[DFT-LDA] Ba-substituted m-phase HfO2 (P21/c) with a Ba cation fraction of 6.25% and a compensating O-vacancy fraction of 3.12%, clamped to the polar phase's (111) plane at +2% biaxial strain, in its own lowest orientation, one quasi-random Hf30Ba2O62 cell (remark: not checked against measurements; the monoclinic phase is strongly distorted): energy relative to the polar o-phase (Pca2_1) film = 47.6 meV per formula unit
[rev-vdW-DF2] clean AlN(10-10) surface, ordered monolayer of the thiol C2H6S (R-SH → RS* + H*, R = ethyl, H* on a surface anion), 4.32 molecules per nm², 2 per cell: average number of bonds to the surface = 1.5 per molecule, avg. bond length, adsorbate S to substrate Al = 2.39 angstrom
[CCSD(T)//ωB97X-D3(BJ)] vapor-phase oxidative addition (OA) step RhCl(CO)2 + HBr → RhHBrCl(CO)2 (remark: the same calculation in ωB97M-V missed its lab check on activation energies; its basis overbinds saddles with such heavy atoms, so the barrier is probably too low): Δ‡H at 298 K (singlet PES, referenced to separated reactants) = -38.9 kJ/mol
[r2SCAN+rVV10] (10-10) face of beta-Si3N4 carrying 4.5 NH2 and 4.5 NH groups per square nanometer, etch step (*N)3Si(NH2) + HCl(g) → (*N)2SiCl(NH2) + *NH (HCl breaking the Si-N back bond), 1.32 nm² cell (remark: the saddle covers only a later part of the step; so low a frequency is only rough): lower bound on the magnitude of the TS imaginary frequency = 97 cm-1